Calculated properties

Hg3CdTe4 (Pmm2), Ga atom occupying a Hg lattice site (Ga_Hg) (site 1 of 4), 16.7% Ga by DFT-r2SCAN => lattice constant a 4.725 Å, lattice constant b 18.43 Å, lattice constant c 6.480 Å, mean distance from the doped site to its 4 nearest neighbours 2.721 Å, change in volume per atom -0.527 %
Na2SO4 (Cmcm), neutral Na vacancy (4-fold site), 28-atom cell, from the pure elements by RPBE (remark: doubtful: it includes the strain energy of another functional's geometry) => formation energy 4.5 eV
Zr2Sn2S5Se3 (Cm), neutral Se-on-Sn antisite (next to 5 S and 1 Se), 24-atom cell, from the pure elements by DFT-PBEsol => formation energy 1.7 eV
Ge3Si5 (P3m1), neutral Ge monovacancy (V_Ge) (site 2 of 3), 32-atom cell, Si-rich by DFT (LDA) => formation energy 3.4 eV
ZrHf2S6 (P-3m1), Cl atom occupying a S lattice site (Cl_S) (site 1 of 3), 1 in 24 by DFT-PBE (remark: doubtful: it includes the strain energy of another functional's geometry) => substitution energy -0.3 eV
HgPbSe2 (R3m), nanosheet, 1 layer by rev-vdW-DF2 (remark: doubtful) => ionization potential 6.0 eV
CuCa2 (Pnma), (010) slab, 6.2 Å film by DFT-r2SCAN => work function 3.0 eV
ScYSi2O7 (C2), Sb atom occupying a Si lattice site (Sb_Si), 1 in 6 by r2SCAN+D3(BJ)-ATM => net spin moment of the cell 1 μB, largest spin moment on one atom 0.223 μB
NiCoFe2 (P4/mmm), (110) slab, 6.2 Å film by DFT-PBE => surface energy 2.0 J/m2
RuTiO4 (Cmmm), (100) slab, 6.4 Å film by DFT-PBEsol => work function 5.7 eV
TiHfZr2O8 (Immm) by DFT-PBEsol => density 6.171 g/cm³, mean distance to the nearest neighbour 2.012 Å, lattice constant a 6.319 Å, lattice constant b 6.752 Å, lattice constant c 6.771 Å, mean distance from Ti to its 6 nearest neighbours 1.985 Å
SnCa4Sr4Ge3 (Pm) by DFT-PBEsol => electron effective mass 0.21 m_e
AsP3 (R-3m) by rev-vdW-DF2 (remark: doubtful: differences from other cells or methods may come from unequal k-meshes, smearings or other settings) => bulk modulus 53 GPa
phenacite-type Ge3N4, neutral N monovacancy (V_N) (site 2 of 2), 28-atom cell by PBE+D3(BJ) (remark: doubtful) => net spin moment of the cell 0.455 μB, largest spin moment on one atom 0.053 μB
α-quartz SiO2 (P3221), N substituting for O, 1 in 18 by DFT-PBE => net spin moment of the cell 1 μB
GaAl5N6, thin film exposing the (10-10) face, about 9 Å thick ({11-20} on the underlying hexagonal axes), with In for the outermost Al by DFT-PBEsol => electron affinity 4.0 eV
CoRh (P-6m2), (11-20) slab, 4.0 Å film by revPBE (remark: doubtful: it includes the strain energy of another functional's geometry) => surface energy 2.3 J/m2
HfSiO4 (I4_1/amd), Sb atom occupying a Hf lattice site (Sb_Hf), 1 in 6 by DFT-PBEsol (remark: doubtful) => net spin moment of the cell 0.000 μB, largest spin moment on one atom 0.000 μB
TaB (Fm-3m), (001) slab, 18.4 Å film by DFT-PBEsol => computed band gap 0.0 eV [experimental value: bulk TaB (Cmcm): band gap 0 eV (a metal, no gap)]
InSb, neutral Sb interstitial (Sb_i), 32-atom cell, Sb-rich by DFT-PBEsol (remark: doubtful: it includes the strain energy of another functional's geometry) => formation energy 2.8 eV
WTaC (P3m1), neutral C monovacancy (V_C), 27-atom cell by DFT-PBE => density of states within about 0.4 eV of the Fermi level 0.447 states/eV per atom
MoWN2 (Pnnm), (100) slab, 4.9 Å film by DFT-PBE => surface energy 1.6 J/m2
alpha-quartz GeO2 (P3_221), neutral interstitial H atom (H_i), 27-atom cell, Ge-rich by DFT-PBEsol (remark: doubtful) => formation energy 1.0 eV
GaInN2 (R-3m), (10-10) slab, 4.6 Å film by DFT (LDA) => work function 5.3 eV